Y5Sb4As in I4/mmm | r2SCAN+rVV10 | reflectivity (450 nm): 38 % | reflectivity (550 nm): 38 % | reflectivity (633 nm): 38 % | reflectivity (650 nm): 39 %
orthorhombic Y₂Pt₂Cu in Immm, No. 71 | r2SCAN meta-GGA | reflectivity (450 nm): 47 % | reflectivity (550 nm): 46 % | reflectivity (633 nm): 53 % | reflectivity (650 nm): 54 %
rhombohedral Hf₂Au₂Zn₁₅ in R-3m, No. 166 | r2SCAN meta-GGA | reflectivity (450 nm): 55 % | reflectivity (550 nm): 52 % | reflectivity (633 nm): 56 % | reflectivity (650 nm): 56 %
tetragonal CoNiRh₄Ga₂ in P4/mmm, No. 123 | r2SCAN meta-GGA | reflectivity (450 nm): 59 % | reflectivity (550 nm): 59 % | reflectivity (633 nm): 58 % | reflectivity (650 nm): 58 %
orthorhombic Ni₅ZnB₂ in Immm, No. 71 | r2SCAN meta-GGA | reflectivity (450 nm): 50 % | reflectivity (550 nm): 52 % | reflectivity (633 nm): 61 % | reflectivity (650 nm): 61 %
tetragonal LaPd₂Zn₉ in I4₁/amd, No. 141 | r2SCAN meta-GGA | reflectivity (450 nm): 57 % | reflectivity (550 nm): 66 % | reflectivity (633 nm): 65 % | reflectivity (650 nm): 66 %
monoclinic La₃Pd₄Cu₂ in C2/m, No. 12 | r2SCAN meta-GGA | reflectivity (450 nm): 50 % | reflectivity (550 nm): 50 % | reflectivity (633 nm): 44 % | reflectivity (650 nm): 43 %
tetragonal La₂Pt₄CuGe₃ in P-4m2, No. 115 | r2SCAN meta-GGA | reflectivity (450 nm): 46 % | reflectivity (550 nm): 46 % | reflectivity (633 nm): 48 % | reflectivity (650 nm): 47 %
trigonal CaRuIrP₂ in P3₂21, No. 154 | r2SCAN meta-GGA | reflectivity (450 nm): 49 % | reflectivity (550 nm): 47 % | reflectivity (633 nm): 47 % | reflectivity (650 nm): 47 %
tetragonal Ni₃Al₂ in P4/mmm, No. 123 | r2SCAN meta-GGA | reflectivity (450 nm): 45 % | reflectivity (550 nm): 48 % | reflectivity (633 nm): 54 % | reflectivity (650 nm): 55 %
MgVCo2 in P4/mmm | r2SCAN meta-GGA | reflectivity (450 nm): 61 % | reflectivity (550 nm): 57 % | reflectivity (633 nm): 59 % | reflectivity (650 nm): 59 %
Y5Pt2Bi in I4/mcm | r2SCAN meta-GGA | reflectivity (450 nm): 38 % | reflectivity (550 nm): 40 % | reflectivity (633 nm): 50 % | reflectivity (650 nm): 51 %
monoclinic Sc₂Ru₄Ga₃ in C2/m, No. 12 | r2SCAN meta-GGA | reflectivity (450 nm): 48 % | reflectivity (550 nm): 49 % | reflectivity (633 nm): 51 % | reflectivity (650 nm): 52 %
orthorhombic La₂Pd₂Cu in Immm, No. 71 | r2SCAN meta-GGA | reflectivity (450 nm): 44 % | reflectivity (550 nm): 46 % | reflectivity (633 nm): 55 % | reflectivity (650 nm): 56 %
tetragonal La₂YMg₅ in I4/mmm, No. 139 | r2SCAN meta-GGA | reflectivity (450 nm): 59 % | reflectivity (550 nm): 62 % | reflectivity (633 nm): 59 % | reflectivity (650 nm): 60 %
tetragonal Mn₄CoRu₃ in P4/mmm, No. 123 | r2SCAN meta-GGA | reflectivity (450 nm): 56 % | reflectivity (550 nm): 56 % | reflectivity (633 nm): 55 % | reflectivity (650 nm): 55 %
hexagonal Ti₂PdAs₂ in P6₃/mmc, No. 194 | r2SCAN meta-GGA | reflectivity (450 nm): 42 % | reflectivity (550 nm): 50 % | reflectivity (633 nm): 50 % | reflectivity (650 nm): 50 %
CaTi3Bi4 in Fmmm | r2SCAN meta-GGA | reflectivity (450 nm): 45 % | reflectivity (550 nm): 48 % | reflectivity (633 nm): 55 % | reflectivity (650 nm): 56 %
HfZr12Al3 in P4/mmm | r2SCAN meta-GGA | reflectivity (450 nm): 55 % | reflectivity (550 nm): 58 % | reflectivity (633 nm): 58 % | reflectivity (650 nm): 59 %
cubic NaDyPd₆O₈ in Pm-3, No. 200 | r2SCAN meta-GGA | reflectivity (450 nm): 34 % | reflectivity (550 nm): 30 % | reflectivity (633 nm): 46 % | reflectivity (650 nm): 46 %
orthorhombic Dy₂Al in Pnma, No. 62 | r2SCAN meta-GGA | reflectivity (450 nm): 48 % | reflectivity (550 nm): 52 % | reflectivity (633 nm): 52 % | reflectivity (650 nm): 53 %
trigonal Sr₃AlV₂O₉ in P-3m1, No. 164 | r2SCAN+U | reflectivity (450 nm): 27 % | reflectivity (550 nm): 22 % | reflectivity (633 nm): 18 % | reflectivity (650 nm): 17 %
LaZn2Ge2 in I4/mmm | r2SCAN meta-GGA | reflectivity (450 nm): 53 % | reflectivity (550 nm): 55 % | reflectivity (633 nm): 61 % | reflectivity (650 nm): 60 %
Nb4InSnC2 in P-6m2 | r2SCAN meta-GGA | reflectivity (450 nm): 49 % | reflectivity (550 nm): 46 % | reflectivity (633 nm): 46 % | reflectivity (650 nm): 46 %